Within LAK, La3In4Ge (I4/mcm) (r2SCAN structure) is found to have a mean Fermi velocity of 3.24 ×10⁵ m/s. rutile NbO2 (r2SCAN structure) was studied in HSE06 hybrid DFT (remark: the lattice has imaginary phonons at 295 K in one or more functionals), where its mean Fermi velocity equals 6.54 ×10⁵ m/s. ZrRuP (Pnma) (r2SCAN structure, axes b < a < c) was studied in HSE06 hybrid DFT, where its mean Fermi velocity equals 3.65 ×10⁵ m/s. Within r2SCAN meta-GGA, Mg4Rh7P6 (Im-3m) (r2SCAN structure) is found to have a mean Fermi velocity of 3.63 ×10⁵ m/s. Chevrel phase LuMo6S8 (r2SCAN structure) was studied in HSE06 hybrid DFT, where its mean Fermi velocity equals 2.31 ×10⁵ m/s. Within r²SCAN with spin–orbit coupling, TlCu2Se2 (I4/mmm) (r2SCAN structure) is found to have a mean Fermi velocity of 4.22 ×10⁵ m/s. Within r²SCAN with spin–orbit coupling, Mg2Ir5BeB2 (P4/mbm) (r2SCAN structure) is found to have a mean Fermi velocity of 5.65 ×10⁵ m/s. Heusler Ni2TiGa (r2SCAN structure) was studied in r²SCAN with spin–orbit coupling (remark: the lattice has imaginary phonons at 295 K in one or more functionals), where its mean Fermi velocity equals 3.17 ×10⁵ m/s. SrPtGe (P213) (r2SCAN structure) was studied in r²SCAN with spin–orbit coupling, where its mean Fermi velocity equals 5.95 ×10⁵ m/s. Ca5Ag3 (I4/mcm) (r2SCAN structure) was studied in LAK, where its mean Fermi velocity equals 4.67 ×10⁵ m/s. Within DFT (PBEsol), BaPtAs2 (Cmcm) (r2SCAN structure, axes c < a < b) is found to have a mean Fermi velocity of 6.66 ×10⁵ m/s. Within HSE06 hybrid DFT, BaZn5 (Cmcm) (r2SCAN structure, axes c < b < a) is found to have a mean Fermi velocity of 6.66 ×10⁵ m/s. Li2AuGa (F-43m) (r2SCAN structure) was studied in r²SCAN with spin–orbit coupling, where its mean Fermi velocity equals 11.0 ×10⁵ m/s. Nb2Se (C2/m) (r2SCAN structure, axes b < c < a) was studied in r2SCAN meta-GGA, where its mean Fermi velocity equals 3.11 ×10⁵ m/s. Within r2SCAN meta-GGA, Sc3SnB (Pm-3m) (r2SCAN structure) is found to have a mean Fermi velocity of 2.87 ×10⁵ m/s. Within HSE06 hybrid DFT, BaIr2P2 (I4/mmm) (r2SCAN structure) is found to have a mean Fermi velocity of 6.54 ×10⁵ m/s. Within LAK, ScAg4 (I4/m) (r2SCAN structure) is found to have a mean Fermi velocity of 6.32 ×10⁵ m/s. Within HSE06 hybrid DFT, BaPd2Sb2 (P4/nmm) (r2SCAN structure) is found to have a mean Fermi velocity of 6.72 ×10⁵ m/s. Within LAK, potassium graphite (KC8) (r2SCAN structure, axes a < b < c) is found to have a mean Fermi velocity of 7.16 ×10⁵ m/s. Within r2SCAN meta-GGA, MgNi2Sn (Fm-3m) (r2SCAN structure) is found to have a mean Fermi velocity of 7.15 ×10⁵ m/s. Within r2SCAN meta-GGA, IrIn3 (P42/mnm) (r2SCAN structure) is found to have a mean Fermi velocity of 4.68 ×10⁵ m/s. Within HSE06 hybrid DFT, La5Ni6In11 (Cmmm) (r2SCAN structure, axes c < a < b) is found to have a mean Fermi velocity of 4.37 ×10⁵ m/s. Within r2SCAN meta-GGA, Lu2Ir3Si5 (Ibam) (r2SCAN structure, axes c < a < b) is found to have a mean Fermi velocity of 4.03 ×10⁵ m/s. Within r2SCAN meta-GGA, rock-salt LaS (Fm-3m) (r2SCAN structure) (remark: without dispersion, so weakly bound layers or chains may lie too far apart) is found to have a mean Fermi velocity of 7.85 ×10⁵ m/s.